Simulation summary

We ran rev-vdW-DF2 on Ta2W4PS9Se2 in P1 (close pair) and found that its DOS near EF (about ±0.4 eV) is 0.301 states/eV per atom.
We ran OFR2 on a neutral Nb vacancy (site 3 of 3) in Nb3WV2C6 in Pm (24-atom cell) and found that its DOS near EF (about ±0.4 eV) is 0.389 states/eV per atom.
We ran hybrid DFT (HSE06) on phosphorus substituting for nitrogen (4-fold site) in orthorhombic NbBa5N4F2 in Amm2 (1/16 substitution) (remark: doubtful: the average over energy may be far from the value at the Fermi level itself, and can even change the other way) and found that its DOS near EF (about ±0.4 eV) is 0.128 states/eV per atom.
We ran DFT (r2SCAN) on phosphorus substituting for selenium in a sheet of Ta2PtS4Se2 (1/10 substitution) and found that its DOS near EF (about ±0.4 eV) is 0.128 states/eV per atom.
We ran DFT (PBEsol) on neutral antisite calcium on the lanthanum sublattice in monoclinic Al7Cu2La2Ca in C2/m (calculated in a cell of 36 atoms) and found that its DOS near EF (about ±0.4 eV) is 0.428 states/eV per atom.
We ran HSEsol on a neutral vacancy on the yttrium sublattice (site 2 of 2) in hexagonal Y4SnC2Bi in P-6m2 (calculated in a cell of 32 atoms) (remark: doubtful) and found that its DOS near EF (about ±0.4 eV) is 0.320 states/eV per atom.
When monoclinic NiZr6Si5 in C2/m (near configuration) is calculated with SOGGA, the DOS near EF (about ±0.4 eV) is 0.601 states/eV per atom.
We ran DFT (LDA) on tetragonal PdPt9Hf2 in P4/mmm (remark: doubtful) and found that its DOS near EF (about ±0.4 eV) is 0.835 states/eV per atom.
We ran hybrid DFT (HSE06) on tetragonal Ni4MnY2P3 in P-4m2 (remark: doubtful: the cell isn't fully relaxed) and found that its DOS near EF (about ±0.4 eV) is 0.354 states/eV per atom, its spin polarization P close to the Fermi level is -1.67 % and its largest on-site spin moment is 4.112 μB.
We ran DFT (LDA) on rhombohedral PtK4P2 in R-3m and found that its DOS near EF (about ±0.4 eV) is 0.645 states/eV per atom.
When hexagonal SnPdSc in P-62m is calculated with LDA (VWN), the DOS near EF (about ±0.4 eV) is 0.438 states/eV per atom.
We ran DFT (r2SCAN) on neutral antisite aluminum on the cobalt sublattice in tetragonal Al3Co in P42/mnm (calculated in a cell of 32 atoms) and found that its DOS near EF (about ±0.4 eV) is 0.351 states/eV per atom.
When lead substituting for tin in rhombohedral Sn3Pt2 in R-3c (1/18 substitution) is calculated with hybrid DFT (HSE06), the DOS near EF (about ±0.4 eV) is 0.334 states/eV per atom.
When Yb2FeS4 in I41/amd is calculated with SOGGA (remark: 4f moments left out), the DOS near EF (about ±0.4 eV) is 0.512 states/eV per atom, the spin polarization P close to the Fermi level is -96.52 % and the largest on-site spin moment is 3.197 μB.
We ran vdW-DF-cx on iron substituting for iridium in L12 Ir3Ta (1/24 substitution) and found that its DOS near EF (about ±0.4 eV) is 0.489 states/eV per atom.
We ran DFT (LDA) on a neutral antimony interstitial in trigonal In3As2Sb in P-3m1 (calculated in a cell of 24 atoms) and found that its DOS near EF (about ±0.4 eV) is 0.345 states/eV per atom.
When Se substituting for B in alpha-MoB2 in P6/mmm (2.78% Se) is calculated with MS1, the DOS near EF (about ±0.4 eV) is 0.411 states/eV per atom.
We ran DFT (PBEsol) on P substituting for Te (next to 3 Ag and 3 Sb) in Ag4GeSb3Te8 in R-3m (1 in 16) and found that its DOS near EF (about ±0.4 eV) is 0.333 states/eV per atom.
We ran HSE12s on magnesium substituting for zirconium in tetragonal ZrS in P4/nmm (dopant: Mg, 5%) and found that its DOS near EF (about ±0.4 eV) is 0.445 states/eV per atom.
We ran HSE12s on ScIr2In in Fm-3m and found that its DOS near EF (about ±0.4 eV) is 0.180 states/eV per atom.
When germanium substituting for gallium in tetragonal GaNiPd in P4/nmm (1/8 substitution) is calculated with r2SCAN+SOC, the DOS near EF (about ±0.4 eV) is 0.558 states/eV per atom.
When a neutral vacancy on the tantalum sublattice in cubic Ta4Sr3O12 in Im-3 (calculated in a cell of 38 atoms) is calculated with DFT (r2SCAN), the DOS near EF (about ±0.4 eV) is 0.176 states/eV per atom.
When gold substituting for niobium in hexagonal Nb3Te4 in P63/m (1/12 substitution) is calculated with DFT (r2SCAN), the DOS near EF (about ±0.4 eV) is 0.403 states/eV per atom.
When copper substituting for nickel in tetragonal Ni2Pt9Rh in P4/mmm (1/8 substitution) is calculated with DFT (PBEsol), the DOS near EF (about ±0.4 eV) is 1.488 states/eV per atom, the spin polarization P close to the Fermi level is -14.85 %, the net spin magnetisation per cell is 11.03 μB and the largest on-site spin moment is 0.688 μB.